First-principles data

InBN2 (P-4m2) by PET-MAD-S 1.6 (machine-learned potential) (remark: doubtful: the cell and its end members may not have kept one structure) -> mixing energy relative to BN and InN in the F-43m structure 649.7 meV per atom